Simulation summary

## monoclinic Fe₉CoPt₂ [C2/m], biaxially strained by +1.5% in the (001) plane
GGA-PBEsol results
DOS near E_F (about ±0.4 eV): 0.842 states/eV per atom
spin polarisation of the electronic states near the Fermi level: -49.77 %
largest atomic spin magnetic moment: 2.727 μ_B
E(ε) − E(0): 6.096 meV per atom
average in-plane normal stress (+ tensile, − compressive): 5.247 GPa

## tetragonal Pd₄CuAgSn₂ [P4/nmm]
WC results
DOS near E_F (about ±0.4 eV): 0.408 states/eV per atom

## tetragonal ordered Ta₀.₅Nb₀.₅ [I4₁/amd]
WC results
DOS near E_F (about ±0.4 eV): 1.401 states/eV per atom

## tetragonal Ru₄FeAl₃ [P4/mmm], ε_[001] = -1.5%, uniaxial
GGA-PBEsol results
DOS near E_F (about ±0.4 eV): 0.658 states/eV per atom
largest atomic spin magnetic moment: 2.440 μ_B
E(ε) − E(0): 2.516 meV per atom
applied uniaxial stress (σ > 0 for tension): -3.934 GPa

## orthorhombic Fe₂Ni₅Pd₅ [Pmmm], ordering with Pmmm symmetry, 33% of pairs unlike
BEEF-vdW results
DOS near E_F (about ±0.4 eV): 1.019 states/eV per atom
spin polarisation of the electronic states near the Fermi level: -55.76 %
largest atomic spin magnetic moment: 3.240 μ_B

## orthorhombic In₂Au₄BiSb [Amm2]
r²SCAN results
DOS near E_F (about ±0.4 eV): 0.372 states/eV per atom

## triclinic In₃TeSeS₂ [P1̄], ordering with P1̄ symmetry, 80% of pairs unlike
MS0 results
DOS near E_F (about ±0.4 eV): 0.203 states/eV per atom

## trigonal TaMoFe₄ [P3̄m1], biaxially strained by +1.2% in the (0001) plane
r²SCAN results
DOS near E_F (about ±0.4 eV): 0.947 states/eV per atom
spin polarisation of the electronic states near the Fermi level: 0.85 %
largest atomic spin magnetic moment: 2.407 μ_B